Simulation summary

Crystal & Symmetry & Method & Shear modulus μ [GPa] & Young's modulus [GPa] \\
\hline
ScZrBi & I4/mmm & DFT (r2SCAN) & 35 & 92 \\
As2Se5 & Fdd2 & DFT (r2SCAN) & 5 & 11 \\
KTa2Se4 & Pm & r2SCAN+rVV10 & 24 & 59 \\
Li$_{4}$F$_{3}$ & R$\bar{3}$m & r2SCAN+rVV10 & 25 & 65 \\
SrAl$_{3}$Si & I4mm & DFT (r2SCAN) & 34 & 87 \\
MoRu3 & P63/mmc & DFT (r2SCAN) & 172 & 439 \\
C49 titanium digermanide & - & DFT (r2SCAN) & 80 & 195 \\
cubic perovskite barium bismuthate & - & DFT (r2SCAN) & 65 & 165 \\
Mn$_{7}$Pd$_{9}$ & I4/mmm & DFT (r2SCAN) & 67 & 175 \\
NbNi$_{8}$ & I4/mmm & r2SCAN+rVV10 & 95 & 251 \\
Sc$_{5}$O$_{2}$ & C2/c & DFT (r2SCAN) & 64 & 160 \\
NiRh2Se4 & C2/m & r2SCAN+rVV10 & 41 & 106 \\
MgSnAsP & I2$_{1}$2$_{1}$2$_{1}$ & DFT (r2SCAN) & 27 & 71 \\
L12 yttrium trialuminide & Pm$\bar{3}$m & DFT (r2SCAN) & 71 & 166 \\
Cs6ScS4 & P63mc & r2SCAN+rVV10 & 9 & 22 \\
Hf$_{4}$S & P2/c & DFT (r2SCAN) & 65 & 165 \\